Calculated properties

[r2SCAN+U] MgV4O10 in P-1: conduction-band effective mass at 34° to the b direction = 1.9 m₀, electron effective mass along a direction 16° from [100] = 2.7 m₀, effective mass of electrons at an angle of 30° to the normal of the ab plane = 7.1 m₀
[r²SCAN] TlAgBaF6 in P312: Tl 6s orbital occupancy per atom = 0.6, thallium 6s band centre (filled states only, valence band top at zero) = -6.48 eV, Tl 6p orbital occupancy per atom = 0.5, thallium 6p band centre (filled states only, valence band top at zero) = -4.47 eV, Ag 4d orbital occupancy per atom = 10, silver 4d band centre (filled states only, valence band top at zero) = -0.60 eV
[r²SCAN] Y2Ir3CuGa4 in P-4m2: DOS at E_F = 0.53 per eV per atom
[r²SCAN] SrZnIn in P6_3/mmc: mean atomic volume = 27.5 Å³/atom
[r²SCAN] NbFeRhPt in Pmmm: Fermi-level density of states g(E_F) in the presence of SOC = 0.34 per eV per atom, cohesive energy E_c including the spin-orbit interaction = 5.82 eV/atom
[r²SCAN] TmNiGa2 in Cmcm: bulk elastic modulus = 109 GPa
[r2SCAN+rVV10] InSbTe3 in R3m: In 5s orbital occupancy per atom = 1.1, indium 5s band centre (filled states only, valence band top at zero) = -5.97 eV, In 5p orbital occupancy per atom = 1.8, Sb 5s orbital occupancy per atom = 1.9, antimony 5s band centre (filled states only, valence band top at zero) = -9.09 eV, Sb 5p orbital occupancy per atom = 2.8
[r²SCAN] Ni2PtZn in P4/mmm: imaginary part of the interband dielectric function at 0.5 eV = 50, imaginary part of the interband dielectric function at 0.75 eV = 48, imaginary part of the interband dielectric function at 1 eV = 47, imaginary part of the interband dielectric function at 1.25 eV = 32, imaginary part of the interband dielectric function at 1.5 eV = 32, imaginary part of the interband dielectric function at 2 eV = 21
[r²SCAN] Ta2O5 in Pmmn: second-order elastic constant C11 = 374 GPa, second-order elastic constant C12 = 197 GPa, second-order elastic constant C13 = 93.6 GPa, second-order elastic constant C22 = 371 GPa, second-order elastic constant C23 = 122 GPa, second-order elastic constant C33 = 371 GPa
[r²SCAN] WFeRu2 in P4/mmm: calculated electronic band gap E_g with SOC included = 0.00 eV
[r²SCAN] ZrTi2InC in P4/mmm: magnetization M = 0.21 μB per atom
[r2SCAN+rVV10] HgAsP in C2: second-order elastic constant C46 = 0.6 GPa